| compound | symmetry | measured | theory | remark | E_f [eV per atom] |
|---|---|---|---|---|---|
| rock salt barium monosulfide | No. 225 | formation enthalpy -443.5 kJ/mol (NaCl type, 298 K) | PBEsol | - | -2.13 |
| YGaN₂ | No. 115 | - | LDA | - | -1.13 |
| GaIn₂P₃ | No. 119 | - | MS2 | doubtful: it includes the strain energy of another functional's geometry | -0.28 |
| TaRuCo2 | P4/mmm | - | PBEsol | - | -0.23 |
| YScInN₃ | No. 107 | - | optB88-vdW | doubtful: it includes the strain energy of another functional's geometry | -1.33 |
| ordered NbZr₀.₅Ti₀.₅N₂ | No. 99 | - | WC | doubtful: it includes the strain energy of another functional's geometry | -1.78 |
| Hg₂ZnTe₃ | No. 156 | - | LDA | - | -0.22 |
| HfTi₂C₃ | No. 139 | - | r²SCAN | doubtful: it includes the strain energy of another functional's geometry | -1.02 |